DFT results

Calculations on Zr2Sn (space group I4/mmm) with PBEsol yield a formation energy per atom of -0.49 eV per atom. With r²SCAN, we obtain for tetragonal MgGe2S2Se (space group No. 139) a formation energy per atom of -0.59 eV per atom. With SCAN+rVV10, we obtain for double perovskite TaAlSr2O6 (space group No. 225) a formation energy per atom of -3.48 eV per atom. With HSE06, we obtain for monoclinic PtAl3La4Ge4 (space group No. 5) a formation energy per atom of -0.93 eV per atom.